Calculated properties

HSE06 hybrid DFT run on alpha-quartz silicon dioxide (P3_221, no. 154), defect pair of an O vacancy and F at the O position (V(O)–F(O)), charge 0, spin 1/2, about C1 symmetry, nucleus: F with 1 Si at 1.59 Å, part of the defect, 2.83 Å from the atom with the most spin (remark: in a test radical the isotropic part was over 25% off the all-electron value) finished: isotropic ¹⁹F hyperfine coupling a = 30.9 MHz, axial ¹⁹F hyperfine coupling b (A∥ = a + 2b) = 6.48 MHz
r2SCAN on HSE06 geometries run on 4H-SiC (P63mc), interstitial F next to interstitial F, 4H polytype, charge -1, spin 1/2, about Cs symmetry, nucleus: F with 1 Si at 1.70 Å, part of the defect, 2.21 Å from the atom with the most spin, mean of 2 alike (remark: this charge is never the stable one; in a test radical the isotropic part was over 25% off the all-electron value) finished: isotropic ¹⁹F hyperfine coupling a = 322 MHz, axial ¹⁹F hyperfine coupling b (A∥ = a + 2b) = 73.5 MHz
PBEsol on HSE06 geometries run on baddeleyite-type hafnium dioxide, defect pair of F at an interstitial site and N at the O position (F(i)–N(O)), charge -1, spin 1/2, on the O site with 3 Hf at a mean 2.08 Å, about C1 symmetry, nucleus: F with 1 N at 2.15 Å, 3 Hf at 2.20 to 2.57 Å and 3 O at 2.34 to 2.46 Å, part of the defect, 2.15 Å from the atom with the most spin (remark: this charge is never the stable one; in a test radical the isotropic part was over 25% off the all-electron value) finished: isotropic ¹⁹F hyperfine coupling a = 508 MHz, axial ¹⁹F hyperfine coupling b (A∥ = a + 2b) = 168 MHz